Simulation summary

Compound; System; Functional; Remark; C 1s BE (vs. E_vac of the adsorbate-free surface, one-point calibration to experiment) [eV]
(101)-oriented α-cristobalite SiO2 with a single-silanol surface concentration of 4.9 × 10¹⁴ cm⁻²; "C atom (in C6H19GaN3; bonded to 3 H and N; C-N 1.48 Å; one of 2 alike) of reacted Ga(NMe2)3 (turned into C6H19GaN3 (with H from the slab, on O)), at a coverage of 0.61/nm²"; r2SCAN ΔSCF on r2SCAN+rVV10 geometries; "its lab check passed, but had no case like this; other products may be lower"; 291.90